Calculated properties

Within r²SCAN, C54 TiSi2 (Fddd) is found to have a reflectivity (450 nm) of 45 %, a reflectivity (550 nm) of 49 %, a reflectivity (633 nm) of 49 % and a reflectivity (650 nm) of 49 %.
ScRe2O6 (P21/c) was studied in r²SCAN, where its reflectivity (450 nm) equals 14 %, its reflectivity (550 nm) equals 18 %, its reflectivity (633 nm) equals 40 % and its reflectivity (650 nm) equals 41 %.